DFT results

Task: estimate the r²SCAN result for tetragonal Au2Mg3Pd in P4/mmm, no. 123.
Answer: mean Bader effective charge Q_B of Mg 1.61 e, mean Bader effective charge Q_B of Pd -1.63 e and mean Bader effective charge Q_B of Au -1.59 e